DFT results

Within DFT-PBE, rhombohedral Y₂ScAlO₆ (space group No. 148) is found to have a calculated density of 4.931 g/cc, an average nearest-neighbor distance of 2.006 angstrom, a lattice constant a of 5.520 angstrom, a lattice constant c of 13.24 angstrom and an Y–neighbour distance averaged over the 3 closest atoms of 2.233 angstrom.
Al2GaP3O12 (space group C2) was studied in DFT-PBE, where its calculated density equals 2.755 g/cc, its average nearest-neighbor distance equals 1.581 angstrom, its lattice constant a equals 8.729 angstrom, its b lattice parameter equals 5.051 angstrom, its lattice constant c equals 11.18 angstrom and its ∠(a, c) of the conventional cell equals 90.66 degrees.
Within DFT-PBEsol, tetragonal ordered SnPbSe₁.₅S₀.₅ (space group No. 139) is found to have a calculated density of 7.133 g/cc, an average nearest-neighbor distance of 2.963 angstrom, a lattice constant a of 5.981 angstrom, a lattice constant c of 11.99 angstrom, a Se–neighbour distance averaged over the 6 closest atoms of 3.002 angstrom and a S–neighbour distance averaged over the 6 closest atoms of 2.966 angstrom.
tetragonal Th₂AsPTe₂ (space group No. 115) was studied in DFT-r2SCAN, where its calculated density equals 8.412 g/cc, its average nearest-neighbor distance equals 3.082 angstrom, its As–neighbour distance averaged over the 8 closest atoms equals 3.016 angstrom and its P–neighbour distance averaged over the 8 closest atoms equals 3.016 angstrom.
monoclinic ScInGa₃AlN₆ (space group No. 8) was studied in DFT-PBEsol, where its calculated density equals 5.395 g/cc, its average nearest-neighbor distance equals 1.949 angstrom, its lattice constant a equals 17.09 angstrom, its b lattice parameter equals 3.258 angstrom, its lattice constant c equals 5.598 angstrom and its ∠(a, c) of the conventional cell equals 108.6 degrees.
monoclinic ordered InTe₀.₂₅Se₀.₅S₀.₂₅ (space group No. 6) was studied in PBE+D3(BJ), where its calculated density equals 5.360 g/cc, its average nearest-neighbor distance equals 2.646 angstrom, its lattice constant a equals 7.039 angstrom, its b lattice parameter equals 4.070 angstrom, its lattice constant c equals 8.690 angstrom and its ∠(a, c) of the conventional cell equals 104.9 degrees.
Within DFT-PBEsol, tetragonal ordered Sr₀.₂₅Ca₀.₂₅Ba₀.₅ZrO₃ (space group No. 139) is found to have a calculated density of 5.558 g/cc, an average nearest-neighbor distance of 2.237 angstrom, a lattice constant a of 5.875 angstrom, a lattice constant c of 16.61 angstrom, a Sr–neighbour distance averaged over the 12 closest atoms of 2.908 angstrom and a Ca–neighbour distance averaged over the 12 closest atoms of 2.900 angstrom.
tetragonal ScBiAl₂O₆ (space group No. 132) was studied in DFT-PBEsol, where its calculated density equals 6.668 g/cc, its average nearest-neighbor distance equals 1.963 angstrom, its lattice constant a equals 5.213 angstrom, its lattice constant c equals 7.401 angstrom and its Sc–neighbour distance averaged over the 12 closest atoms equals 2.594 angstrom.
Within DFT-r2SCAN, Hf3Nb2C2N3 (space group Imm2) is found to have a calculated density of 11.37 g/cc, an average nearest-neighbor distance of 2.244 angstrom, a lattice constant a of 3.194 angstrom, a b lattice parameter of 4.500 angstrom, a lattice constant c of 16.00 angstrom and a Hf–neighbour distance averaged over the 6 closest atoms of 2.258 angstrom.
SbNbO4 (space group Pmn21) was studied in PBE+D3(BJ), where its calculated density equals 5.049 g/cc, its average nearest-neighbor distance equals 1.917 angstrom, its lattice constant a equals 3.940 angstrom, its b lattice parameter equals 7.490 angstrom, its lattice constant c equals 6.211 angstrom and its Sb–neighbour distance averaged over the 4 closest atoms equals 2.127 angstrom. In experiments on SbNbO4 (stibiocolumbite, Pna21), the density is 5.68 g/cm³ (calculated from unit cell, X-ray).
Ta3HfNbC5 (space group Cm) was studied in DFT-PBEsol, where its calculated density equals 12.48 g/cc, its average nearest-neighbor distance equals 2.213 angstrom, its lattice constant a equals 12.72 angstrom, its b lattice parameter equals 3.060 angstrom, its lattice constant c equals 5.985 angstrom and its ∠(a, c) of the conventional cell equals 92.88 degrees.
monoclinic SnGe₂S₆ (space group No. 5) was studied in DFT-r2SCAN, where its calculated density equals 3.394 g/cc, its average nearest-neighbor distance equals 2.246 angstrom, its lattice constant a equals 10.87 angstrom, its b lattice parameter equals 5.801 angstrom, its lattice constant c equals 7.086 angstrom and its ∠(a, c) of the conventional cell equals 91.56 degrees.
Y8Bi3SbS6 (space group P-6m2) was studied in DFT-PBEsol, where its calculated density equals 5.650 g/cc, its average nearest-neighbor distance equals 2.797 angstrom, its lattice constant a equals 8.370 angstrom, its lattice constant c equals 8.005 angstrom, its Sb–neighbour distance averaged over the 6 closest atoms equals 3.174 angstrom and its Bi–neighbour distance averaged over the 6 closest atoms equals 3.125 angstrom.
orthorhombic Al₂BN₃ (space group No. 36) was studied in DFT-PBEsol, where its calculated density equals 3.383 g/cc, its average nearest-neighbor distance equals 1.692 angstrom, its lattice constant a equals 8.862 angstrom, its b lattice parameter equals 5.094 angstrom, its lattice constant c equals 4.645 angstrom and its Al–neighbour distance averaged over the 4 closest atoms equals 1.890 angstrom.
Within DFT-PBEsol, cubic ordered Y₂Mg₀.₅Zn₀.₅S₄ (space group No. 216) is found to have a calculated density of 3.546 g/cc, an average nearest-neighbor distance of 2.502 angstrom, a lattice constant a of 10.96 angstrom, a Zn–neighbour distance averaged over the 4 closest atoms of 2.392 angstrom and a Mg–neighbour distance averaged over the 4 closest atoms of 2.461 angstrom.
Within DFT-PBE, monoclinic Ag₃InBi₂O₆ (space group No. 12) is found to have a calculated density of 7.466 g/cc, an average nearest-neighbor distance of 2.148 angstrom, a lattice constant a of 6.182 angstrom, a b lattice parameter of 10.74 angstrom, a lattice constant c of 6.708 angstrom and a ∠(a, c) of the conventional cell of 108.0 degrees.